| formula | space group | system | theory | remark | result | experiment |
|---|---|---|---|---|---|---|
| covellite CuS | P63/mmc | (10-11) surface, ending in CuS over Cu | DFT (r2SCAN) | - | work function 5.63 eV | - |
| La5Sn3 | I4/mcm | (110) surface, ending in 2 La over Sn | DFT (r2SCAN) | - | work function 2.88 eV | - |
| orthorhombic YTiO3 | - | (010) surface plane, O termination above Ti and, on the other side, YO termination above O | DFT (r2SCAN) | - | mean surface energy 1.60 J/m²; mean tensile surface stress averaged over directions 1.1 N/m | - |
| Ca2Al2Sn2O9 | Pbcn | N substitutional on O, site 4c at 0 0.47 0.25 | r²SCAN with HSE06 band edges | - | zero phonon line (hole capture at charge -1) 2.90 eV; relaxation energy (hole capture at charge -1) 1.07 eV; mean phonon energy (hole capture at charge -1) 54 meV; lower bound on the Huang Rhys factor (hole capture at charge -1) 19.7; classical barrier to nonradiative capture (hole capture at charge -1) 0.78 eV; emission peak if radiative (hole capture at charge -1) 1.83 eV | - |
| BiGaAl2O6 | C2/c | (001) surface plane, O termination above O and Al, from the bulk band edges | DFT (r2SCAN) | - | ionization energy 6.62 eV | - |
| β-indium monoselenide | - | - | r²SCAN+rVV10 | - | energy above hull 0.0 meV/atom; cohesive energy 3.33 eV/atom; density 5.44 g/cm³ | density = 5.55 g/cm³ (hexagonal) |
| tetragonal SrTiO3 | I4/mcm | La on Sr's site | hybrid DFT (HSE06) | sensitive to the host's soft mode; the perfect host can distort, which the reference lacks; shallow levels aren't counted | only stable charge 1 e | - |
| C24H30CdN4O10S2 | C2 | - | hybrid DFT (HSE06) | - | calculated layer band gap 5.15 eV | - |
| dolomite-type SrSn(BO3)2 | R-3 | (10-14) surface plane, O termination above O and B, from the bulk band edges | hybrid DFT (HSE06) | - | electron affinity 2.09 eV | - |
| CaZnGe | P6_3/mmc | dilute B substitutional on Ge | DFT (r2SCAN) | - | heat of solution at saturation 1.29 eV; change of volume -15.6 Å³ per solute atom | - |
| AgHg2O2(NO3) | Pnma | - | r²SCAN+rVV10 | - | calculated layer band gap 1.55 eV; calculated layer least direct gap 1.71 eV; calculated layer band gap with spin-orbit coupling 1.54 eV | - |
| PdGeSeS2 | C2/m | N substitutional on Se | r²SCAN+rVV10 with HSE06 band edges | - | zero phonon line (hole capture at charge -1) 1.34 eV; relaxation energy (hole capture at charge -1) 0.36 eV; mean phonon energy (hole capture at charge -1) 38 meV; lower bound on the Huang Rhys factor (hole capture at charge -1) 9.4; classical barrier to nonradiative capture (hole capture at charge -1) 0.68 eV; emission peak if radiative (hole capture at charge -1) 0.98 eV | - |
| Y3Mg7Ru | P6_3/mmc | isolated Cu solute atom | DFT (r2SCAN) | it replaces Ru; with a chemical potential of -0.75 eV for the replaced atom | heat of solution from its element -0.01 eV | - |
| paraelectric tin hypothiodiphosphate | - | (011) surface plane, SnS termination above 2 S, from the bulk band edges | hybrid DFT (HSE06) | - | electron affinity 3.81 eV | - |
| β-gallium(III) oxide | - | defect pair of a Zr substitutional on Ga and a S substitutional on O | hybrid DFT (HSE06) | - | net spin moment (charge +3) 0 μB; net spin moment (charge +1) 0 μB | - |
| Ba2CuAl | R3m | - | r²SCAN+rVV10 | - | layer thickness between outermost nuclei 4.15 Å; layer strain when freed 2.2 %; layer spacing in the crystal 8.76 Å; shortest contact between layers 5.05 Å | - |
| CsRb2CdH5 | I4/mcm | Li on Cd's site | r²SCAN with HSE06 band edges | further charges may be stable | transition level above valence band (+1/-1) 1.50 eV; transition level below conduction band (+1/-1) 2.29 eV | - |
| Ba5V1.25Co3.75O14 | C2/m | random alloy | r²SCAN+U | The cell didn't keep the structure that is given, since the atoms of one kind of site moved 0.35 Å together, so its values are those of a distorted form | formation energy -2.29 eV/atom | - |
| diamond cubic Si | Fd-3m | Au on Si's site next to interstitial Na | hybrid DFT (HSE06) | - | binding energy (positive if they attract) (Fermi level at the valence band's top) 0.04 eV; binding energy (positive if they attract) (Fermi level at mid-gap) 0.53 eV; binding energy (positive if they attract) (Fermi level at the conduction band's bottom) 1.01 eV; binding energy (positive if they attract) (between neutral defects) 1.10 eV | - |
| orthorhombic magnesium silicon nitride | - | C substitutional on N, site 4a at 0.11 0.16 0.42, in the growth that favours it most | r²SCAN with HSE06 band edges | - | formation energy with Fermi level at valence band top (charge +1) 0.99 eV; formation energy with Fermi level at valence band top (charge 0) 1.86 eV; formation energy with Fermi level at valence band top (charge -1) 3.96 eV | - |
| Zr5Sn3Se | P6_3/mcm | (0001) surface plane, a half-occupied layer of Zr2Se termination above Zr3Sn3 | DFT (r2SCAN) | - | outer atoms move out from slab middle (Zr) -0.29 Å; outer atoms move out from slab middle (Se) 0.18 Å | - |
| PdTiO4 | I4_1md | interstitial Ti | hybrid DFT (HSE06) | - | transition level above valence band (+4/+2) 1.33 eV; transition level below conduction band (+4/+2) 0.82 eV | - |
| SrCa2BiN | P4/mmm | Li on Ca's site, in the growth that favours it most | r²SCAN+rVV10 with HSE06 band edges | - | formation energy with Fermi level at valence band top (charge 0) 0.93 eV; formation energy with Fermi level at valence band top (charge -1) 0.93 eV | - |
| Ni0.875Mg0.125WO4 | P2/c | random solid solution | hybrid DFT (HSE06) | - | calculated band gap 4.06 eV | - |
| C5H9ErN2O8 | C222_1 | (100) surface plane, a half-occupied layer of H6C4 termination above 2 H | r²SCAN+rVV10 | 4f levels left out | filled surface states above valence top 0.57 eV; empty surface states below conduction bottom 0.14 eV; tensile surface stress averaged over directions 0.1 N/m | - |
| Er2HfS5 | Pnma | missing Hf atom, in the growth that favours it most | r²SCAN with HSE06 band edges | further charges may be stable | formation energy with Fermi level in mid gap 2.92 eV | - |
| rubidium orthoarsenate | Pnma | (010) surface plane, Rb termination above O | DFT (r2SCAN) | - | outer atoms move out from slab middle (Rb) -0.22 Å | - |
| rhombohedral LAO | R-3c | Cu_i migration, q=+1 | hybrid DFT (HSE06) | - | migration barrier (in all three dimensions) 1.07 eV | - |
| Ag2MgSnS4 | P-42m | interstitial H | hybrid DFT (HSE06) | further charges may be stable | transition level above valence band (+1/0) 1.55 eV; transition level below conduction band (+1/0) 0.04 eV | - |
| Ce3Si2S8Br | C2/c | (20-1) surface plane, S termination above S, S and S | DFT (r2SCAN) | - | filled surface states above valence top 0.20 eV; empty surface states below conduction bottom 0.19 eV; tensile surface stress averaged over directions 0.8 N/m | - |
| MoSCl3 | C2/c | - | r²SCAN+U+rVV10 | - | energy above hull 147 meV/atom; density 3.25 g/cm³ | - |
| SrGeO3 | P-1 | Cl on O's site, site 2i at 0.42 0.1 0.84 | DD-RSH-CAM | - | transition level above valence band (+1/-1) 5.61 eV; transition level below conduction band (+1/-1) 1.83 eV | - |